{"formula": "B3O4Cl", "sg": "P21", "case": "no spin", "xc": "r²SCAN+rVV10", "B_0 [GPa]": 29}
{"formula": "CsMnI₃", "sg": "P6₃/mmc", "xc": "r²SCAN+rVV10", "transport spin polarization for the optimal current direction [%]": 0.0, "maximal altermagnetic spin-splitting energy [eV]": 0.00, "mean altermagnetic spin-splitting energy ⟨ΔE⟩ [eV]": 0.000, "energy of the lowest non-altermagnetic order relative to the lowest altermagnetic order [meV per magnetic atom]": -0.8}
{"formula": "Bi₂MnTe₄", "sg": "R-3m", "xc": "r²SCAN+rVV10", "ΔE_f [eV per atom]": -0.34}
{"formula": "KNa2CuC4", "sg": "R-3m", "xc": "r2SCAN", "magnetic moment [μ_B/atom]": 0.00}
{"formula": "Cs2NaLuF6", "sg": "Fm-3m", "xc": "r²SCAN+rVV10", "magnetic moment [μ_B/atom]": 0.00}
{"formula": "NbIBr₃", "sg": "Cm", "xc": "r2SCAN", "high-frequency dielectric constant ε_∞ (r2SCAN)": 6.30}
{"formula": "Cs₂Ta₃I₅Br₄", "sg": "C2/m", "xc": "rev-vdW-DF2", "remark": "the crystal is unstable", "reaction energy for release of solid iodine [eV per I atom]": 0.61}
{"formula": "KYCu2O4", "sg": "P4/mmm", "xc": "r2SCAN", "density ρ [g/cc]": 5.10, "formation energy with respect to competing phases [meV/atom]": 4, "atomization energy per atom [eV per atom]": 4.91}